With MACE-MPA-0 (machine-learned potential), we obtain for Nb$_{4}$W$_{2}$Mo$_{3}$ (P$\bar{3}$m1, No. 164) an elastic constant C44 of 122.0 GPa, a Poisson's ratio (Hill average) of 0.355, a longitudinal speed of sound in a polycrystal of 5.875 km/s, a transverse speed of sound in a polycrystal of 2.785 km/s and an elastic Debye temperature of 364.1 K.
Calculations on a (110) slab of RhPt$_{4}$ (about 9 Å thick ({210} on the underlying cubic axes), with Pd for the outermost Pt) with PBEsol+DMFT yield a theoretical band gap of 0.00 eV.
Calculations on vanadium at the tungsten position (next to 1 S and 5 Se) in TaW$_{3}$S$_{3}$Se$_{5}$ (P1, No. 1) (1 in 6) with HSE06+D3(BJ) (remark: doubtful: it includes the strain energy of another functional's geometry) yield a substitution energy of -0.04 eV.
Calculations on Nb$_{6}$CoRh (Pm$\bar{3}$, No. 200) with HSE yield a formation energy of -0.14 eV per atom.
Calculations on the (001) surface plane of Mg$_{4}$ScSe$_{5}$ (I4/mmm, No. 139) (13.7 Å film) with GGA-PBEsol yield a theoretical band gap of 0.00 eV.
With HSE, we obtain for neutral iridium on the tantalum site in TaIr$_{5}$ (Cmmm, No. 65) (36-atom cell, Ta-rich) (remark: doubtful: it includes the strain energy of another functional's geometry) a formation energy of 4.56 eV.
Calculations on Cl substituting for S (site 4 of 4) in TaWV2S8 (P-6m2) (1 in 24) with PBEsol+DMFT yield a largest lasting moment of a d shell in the paramagnet of 0.595 μB and a largest instantaneous moment of a d shell of 1.862 μB.
Calculations on the (110) surface plane of Y$_{2}$ZnIn (P4/mmm, No. 123) (12.7 Å film) with vdW-DF-cx yield a density of states within about 0.2 eV of the Fermi level of 1.005 states/eV per atom.
Calculations on a neutral vacant tellurium site in Sc$_{5}$Ga$_{2}$Te (Fmmm, No. 69) (32-atom cell) with r²SCAN yield a mean outward shift of the defect site's first shell of neighbours of -0.045 Å and a largest shift of a host atom of 0.603 Å.
Calculations on Mg4Hg4SeSTe6 (Cm) with r²SCAN yield a volume of 32.6 Å³ per atom.
With mBEEF, we obtain for Hf3Zr3VBi2 (P31m) a density of states within about 0.4 eV of the Fermi level of 0.809 states/eV per atom.
With vdW-DF2, we obtain for bismuth at the selenium position in NbSn$_{4}$S$_{8}$Se$_{2}$ (P$\bar{3}$m1, No. 164) (1 in 6) (remark: doubtful: it includes the strain energy of another functional's geometry) a substitution energy of -0.13 eV.